{"formula": "hexagonal BeSc2CO2(10-11) surface", "sg": "P63mc", "xc": "DFT (r2SCAN)", "remark": "may be polar", "E_surf [J m-2]": 1.65}
{"formula": "tetragonal zinc metaborate (ZnB2O4)", "sg": "I-4", "case": "(112) face", "xc": "DFT (r2SCAN)", "E_surf [J m-2]": 1.27}
{"formula": "tetragonal VFePt2(001) surface", "sg": "P4/mmm", "xc": "DFT (r2SCAN)", "E_surf [J m-2]": 2.22}
{"formula": "orthorhombic Ba2Nb2O7(010) surface", "sg": "Cmc21", "xc": "r²SCAN+rVV10", "E_surf [J m-2]": 0.45}
{"formula": "SrLa2Co2ThO8", "sg": "P4/mmm", "case": "(102) surface", "xc": "DFT (r2SCAN)", "E_surf [J m-2]": 0.97}
{"formula": "tetragonal In4SnBi4(301) surface", "sg": "I4/m", "xc": "r²SCAN+rVV10", "E_surf [J m-2]": 0.34}
{"formula": "cubic CsSiAsTe(100) surface", "sg": "P-43m", "xc": "DFT (r2SCAN)", "E_surf [J m-2]": 0.10}
{"formula": "CuHg2GaS4", "sg": "I-42m", "case": "(001) surface", "xc": "DFT (r2SCAN)", "E_surf [J m-2]": 0.31}